Computed values

Calculations on the reaction Ni(iPr-dad)2* → Ni(iPr-dad)* + iPr-dad* on Ni/Si-terminated NiSi(111) precovered with 3.9 CH3 per nm² (1.54 nm² cell, iPr-dad: 1,4-diisopropyl-1,4-diazabutadiene) with optB88-vdW//rev-vdW-DF2 (remark: the same calculation in rev-vdW-DF2 missed its lab check on clean surfaces' barriers; DFT didn't follow the whole path) yield an activation barrier from the adsorbed reactant of 1.74 eV and an energy of the transition state relative to the gas-phase reactant of 0.51 eV.
With r2SCAN ΔSCF on r2SCAN+rVV10 geometries, we obtain for a surface O atom (bonded to Al, and to W of the adsorbate; 0.7 Å above the adsorbate-free surface's top heavy atom) beside the adsorbed product of the step O-H* + WCl5 → O-WCl4* + HCl on hydroxylated α-Al2O3(0001), with 15.3 bridging OH per nm² (coverage 0.73 per nm²) (remark: its lab check passed, but had no case like this; the product may have lower forms) a core-level O 1s binding energy (from the vacuum level of the adsorbate-free surface, calibrated to one measured line) of 536.28 eV, a core-level O 1s binding-energy shift (relative to the substrate's own line) of 2.04 eV, an initial-state part of the O 1s shift (relative to the substrate's own line) of 2.90 eV and a final-state (screening) part of the O 1s shift (relative to the substrate's own line) of -0.86 eV.
Calculations on Pd_Zr in baddeleyite (zirconium(IV) oxide) (charge +1, spin 1/2, about C1 symmetry, nucleus: Pd with 6 O at 1.94 to 2.11 Å, part of the defect, 2.0 Å from the atom with the most spin) with PBEsol on HSE06 geometries (remark: a lower, rearranged state exists) yield a net spin on the atom (in its Voronoi cell) of 0.159 electrons.
Calculations on the aqueous cleavage of the Si-O bond of SiH2(SiH3)-OH (a cluster model of silicon) by acid hydrolysis with H3O⁺ (3 further explicit waters, etchant at 1 mol/L, associative path) with ωB97M-V/SMD//B3LYP-D4 (remark: this method missed its lab check; probably too high, as the hydronium must stay beside the bond) yield a gas-phase electronic part of the Gibbs energy barrier at 25 °C of -52.9 kJ/mol, a continuum solvation part of the Gibbs energy barrier at 25 °C of 40.4 kJ/mol, a zero-point part of the Gibbs energy barrier at 25 °C of 11.6 kJ/mol, a thermal enthalpy part of the Gibbs energy barrier at 25 °C of -0.5 kJ/mol and an entropic (-TΔS) part of the Gibbs energy barrier at 25 °C of 50.0 kJ/mol.
With PBEsol ΔSCF on r2SCAN+rVV10 geometries, we obtain for a Si atom (bonded to 3 H, and to Co and Si of the surface) of intact adsorbed SiH3 on pristine CoSi2(111) terminated by a complete Si–Co–Si triple layer (coverage 0.91 per nm²) (remark: its lab check passed, but had no case like this) a core-level Si 2p3/2 binding energy (from the Fermi level, calibrated to one measured line) of 99.95 eV and a core-level Si 2p3/2 binding-energy shift (relative to the substrate's own line) of 0.38 eV.
With r2SCAN on HSE06 geometries, we obtain for As_O in c-diindium trioxide (charge +2, spin 1/2, about C1 symmetry, nucleus: O with 4 In at 2.14 to 2.24 Å, 3.56 Å from the atom with the most spin) (remark: this charge is never the stable one; in a test radical the isotropic part was over 25% off the all-electron value) an isotropic ¹⁷O hyperfine coupling a of -12.7 MHz and an axial ¹⁷O hyperfine coupling b (A∥ = a + 2b) of -6.10 MHz.
Calculations on the reaction Si-O + CH3OH → Si-OCH3 + H-O of one molecule with one Si-O bond in organosilicate glass (SiCOH) with CH3/Si = 1/3 (Si30C10O55H30 model) (at one 1.63 Å bond picked for a low product, with the attacked Si bonded to 3 O and 1 C, and the leaving O to 2 Si at an angle of 151° to the bond) with rev-vdW-DF2 on r2SCAN+rVV10 geometries (remark: barely checked against measurements; the glass is a bond-switching model; probably about 0.2 eV too low, to judge by coupled cluster on molecules) yield a transition-state energy (relative to the free gas and the empty glass) of 0.89 eV and an activation barrier (from the molecule's lowest state beside the bond) of 0.97 eV.
With ωB97M-V//ωB97X-D3(BJ), we obtain for the homogeneous gas reaction in which Co(CH2CHCH2)(CO)3 and TiCl4 swap ligands to yield CoCl(CO)3 and Ti(CH2CHCH2)Cl3 (remark: not checked against measurements) a reaction enthalpy at 298 K of 37.0 kJ/mol, a Gibbs energy of reaction at 100 °C and 1 bar of 14.2 kJ/mol, a Gibbs energy of reaction at 200 °C and 1 bar of 8.6 kJ/mol, a Gibbs energy of reaction at 300 °C and 1 bar of 3.0 kJ/mol and a Gibbs energy of reaction at 400 °C and 1 bar of -2.5 kJ/mol.
With binary-encounter-Bethe (BEB) theory on Hartree-Fock orbitals with an ωB97M-V threshold, we obtain for gaseous Sb(NEtMe)2(OH) (name: bis(ethylmethylamido)(hydroxo)antimony) (remark: not checked against measurements) an electron-impact ionization rate coefficient (Maxwellian electrons, kT = 2 eV) of 7.9e-16 m³/s, an electron-impact ionization rate coefficient (Maxwellian electrons, kT = 3 eV) of 5.4e-15 m³/s, an electron-impact ionization rate coefficient (Maxwellian electrons, kT = 5 eV) of 3.3e-14 m³/s and an electron-impact ionization rate coefficient (Maxwellian electrons, kT = 10 eV) of 1.7e-13 m³/s.
Calculations on yttrium-doped Hf0.25Zr0.75O2 in the polar Pca2_1 phase, Y on 12.5% of cation sites with compensating V_O on 3.12% of O sites (stress-free, one quasi-random Zr21Hf7Y4O62 cell, uniform polarization reversal through the tetragonal structure) with HSE06 on r2SCAN+rVV10 geometries (remark: a more distorted form of the stress-free polar phase is lower) yield a calculated band gap (at the transition state) of 5.36 eV.
Calculations on a free-standing (101) slab of polar orthorhombic (Pca21) HfO2 with 12 cation layers (polar axis c, 1×2 cell, with 1 × (O²⁻ added on the positive face and O²⁻ taken off on the negative face) per 73 Å² cell) with one-shot HSE06 on r2SCAN+rVV10 orbitals and geometries (remark: not checked against measurements; the bare film is only metastable) yield an energy change from the bare film (per pair of charges put on the faces, negative if favorable) of -2.643 eV and a change in ionisation energy from the bare film (from the bulk band edge, mean of both faces) of 0.10 eV.
With DD-r2SCAN, we obtain for the (Vac_C–P_Si) defect complex in 4H-carborundum (on the quasi-cubic site of C and the quasi-cubic site of Si, net spin 0 μB at charge +1 and 1 μB at charge 0, in a metastable form at charge +1) (remark: such values missed their lab check) a vertical emission energy if radiative (electron capture at charge +1) of 0.82 eV, a vertical photoionization energy (electron release from charge 0) of 1.89 eV, a vertical emission energy if radiative (hole capture at charge 0) of 1.61 eV and a vertical photoionization energy (hole release from charge +1) of 2.68 eV.
With ωB97X-D3(BJ), we obtain for the reactant complex of the gas-phase ligand exchange Ti(CH3)Cl3 + Al(N(CH3)2)3 → Ti(N(CH3)2)Cl3 + Al(N(CH3)2)2(CH3) (singlet) a Al-C distance (bond that the reaction forms) of 3.84 Å and a Al-C Mayer bond order (bond that the reaction forms) of 0.00.
With rev-vdW-DF2, we obtain for Cu(iPr-amd) adsorbed on Al-terminated θ-CuAl2(001) precovered with 0.5 iPr-amd per nm² (1.83 nm² cell, iPr-amd: N,N'-diisopropylacetamidinate) a shortest bond from adsorbate Cu to surface Cu of 2.32 Å, a shortest bond from adsorbate Cu to surface Al of 2.52 Å, a shortest bond from adsorbate N to surface Al of 1.98 Å, a longest C-C bond length within the adsorbate of 1.53 Å, a Cu-N bond length within the adsorbate of 1.91 Å and a longest C-N bond length within the adsorbate of 1.48 Å.
With DFT-r2SCAN, we obtain for interstitial O near the interface of amorphous SiO2 on amorphous InGaZnO4 (model 2) (5.2 Å into the amorphous InGaZnO4 from interface 2, bonded to 1 O at charge +2, bonded to 1 Si + 2 Zn at charge -2) (remark: one site in one model; one charge is only metastable; the glass itself may hold the carrier; its depth differs with its charge; the same calculation in HSE06 missed its lab check) a transition level above valence band of amorphous InGaZnO4 (+2/+1) of -0.13 eV.
Calculations on the 8-formula-unit perovskite BaZrO3 cell containing 1 In and 1 Nb in place of Zr atoms (lowest arrangement found, stress-free, space group P-1, pseudocubic axes a ≤ b ≤ c) with r2SCAN+rVV10 (remark: this method missed its lab check; its symmetry isn't settled) yield a soft-mode frequency along a of 93 cm-1, a soft-mode frequency along b of 93 cm-1, a soft-mode frequency along c of 113 cm-1, a soft-mode share of the ionic permittivity along a of 0.28, a soft-mode share of the ionic permittivity along b of 0.30 and a soft-mode share of the ionic permittivity along c of 0.45.